Calculated properties

[r2SCAN+rVV10] α-cristobalite SiO2(101) with 4.9 single silanols per nm², band of the Si-O stretch of O bonded to Ge and Si (mixed with the bend of OH bonded to Ge; Ge-O stretch of O bonded to Ge and Si; 2 modes per cell) at the reacting site before the step Ge-O-H* + Hf(NMe2)4 → Ge-O-Hf(NMe2)3* + HNMe2 (earlier: GeCl4 binds at O-H and loses Cl as HCl, then H2O replaces the grafted group's Cl with OH, releasing HCl (three times)), 1.6 nm² cell (remark: such values missed their lab check in r2SCAN+rVV10): harmonic wavenumber of the lowest mode in the band = 1108 cm^-1, max. harmonic freq. in the band = 1138 cm^-1, harmonic vibrational frequency for an electric field normal to the surface = 1132 cm^-1, harmonic wavenumber for an electric field parallel to the surface = 1113 cm^-1